| crystal | symmetry | system | theory | remark | result |
|---|---|---|---|---|---|
| cubic nickel monoaluminide (NiAl) | Pm-3m | Mo-on-Al substitution (Mo(Al)) | RPBE on r2SCAN geometries | not checked against measurements | E_sol(Mo), μ_Mo = E_bulk(Mo), μ_Al = E_bulk(Al) 2.19 eV |
| hydrogen-covered germanium (110) surface | - | reaction SiCl2(g) + H* → SiHCl2* (insertion in a surface bond) at a surface Ge atom, periodic surface cell, 1.36 nm² | RPBE//r2SCAN+rVV10 | not checked against measurements | adsorption energy prior to reaction, negative for binding -0.06 eV; reaction energy with the separated reactants as the zero of energy, to the product -1.18 eV |
| gaseous Fe(CO)4(NH3)⁻ | - | doublet, in loosely held pieces, anion of: amminetetracarbonyliron | ωB97X-D3(BJ) | - | closest Fe-C distance 1.772 angstrom; distance between the iron and nitrogen atoms 3.992 angstrom |
| dissociation of adsorbed SiHCl into SiCl* and H* on Si-terminated NiSi2(111) | - | - | optB88-vdW//rev-vdW-DF2 | not checked against measurements | ΔE_rxn (species adsorbed separately) 0.03 eV |
| random wurtzite Ga0.833Sc0.167N alloy | - | - | DFT-r2SCAN | - | average Bader charge of Ga 1.65 e; average Bader charge of Sc 1.90 e; average Bader charge of N -1.70 e |
| wurtzite AlN co-doped with B (8.33% of cation sites) and Gd (8.33% of cation sites) | - | no applied stress, one SQS realization with cell contents Al40B4Gd4N48 | r2SCAN+rVV10 | - | open-circuit longitudinal sound velocity along the c axis 9.50 km/s |
| AlN(0001) with 0.75 ML OH and 0.25 ML H2O on the top-layer Al atoms | - | band of the O-H stretch of hydrogen-bonded OH2 bonded to Al (the 5th highest in wavenumber of 6 such; one mode per cell), supercell cross-section 1.0 nm² | rev-vdW-DF2 | the slab has an unscreened polarization field | average length of the stretching bonds 1.039 angstrom |
| α-quartz silica | P3221 | As-on-Si substitution paired with a H interstitial defect (As(Si)–H(i)), charge +1, spin 1/2, about C1 symmetry, nucleus: O with 2 Si at 1.60 to 1.61 Å, 4.13 Å from the atom with the most spin | DFT-HSE06 | this charge is never the stable one | p-orbital spin population in the atom's PAW sphere 0.011 electrons |